Rb2LaOsO6 in Fm-3m; HSE06; density of states within about 0.4 eV of the Fermi level: 0.385 states/eV per atom